DFT results

MoMn (No. 65), (0 1 0) surface plane, 16.9 Å thick layer
functional: PBEsol
remark: doubtful
specific surface energy: 2.9 J m-2

ZrTa$_2$Si$_6$ (No. 21)
functional: MACE-MPA-0 (machine-learned potential)
formation energy: -0.5 eV per atom